Calculations on an ordered monolayer of the sulfonic acid C4H10O3S (R-SO3H → RSO3* + ½ H2, R = butyl) on bare Ag(111) (3.47 molecules per nm², 1 per cell) with optB88-vdW on rev-vdW-DF2 geometries (remark: not checked against measurements) yield a SAM formation energy per molecule vs the unfunctionalized surface and gas-phase precursor (negative if exothermic) of -1.30 eV. Calculations on an ordered monolayer of the alcohol C8H18O (R-OH → RO* + H*, R = octyl, H* on a surface anion) on bare rutile TiO2(110) (2.61 molecules per nm², 1 per cell) with rev-vdW-DF2 (remark: not checked against measurements; sensitive to the slab's thickness) yield a SAM formation energy per molecule vs the unfunctionalized surface and gas-phase precursor (negative if exothermic) of -1.68 eV and an area-normalised energy of reaction between the uncoated substrate and the vapour (negative when exothermic) of -4.4 eV/nm². With r2SCAN+rVV10 on rev-vdW-DF2 geometries, we obtain for an ordered monolayer of the amine C12H27N (R-NH2 → RNH2*, R = dodecyl) on bare Rh(111) substrate (packing density 4.02 molecules/nm², 1 per supercell) (remark: not checked against measurements) a SAM formation energy per molecule vs the unfunctionalized surface and gas-phase precursor (negative if exothermic) of -2.26 eV and a work function of the unfunctionalized surface of 5.24 eV. Calculations on an ordered monolayer of the sulfonic acid C8H18O3S (R-SO3H → RSO3* + H*, R = octyl, H* on a surface anion) on adsorbate-free wurtzite-structure ZnO(10$\bar{1}$0) (packing density 2.39 molecules/nm², 2 per supercell) with rev-vdW-DF2 (remark: not checked against measurements) yield a SAM formation energy per molecule vs the unfunctionalized surface and gas-phase precursor (negative if exothermic) of -3.22 eV and an area-normalised energy of reaction between the uncoated substrate and the vapour (negative when exothermic) of -7.7 eV/nm².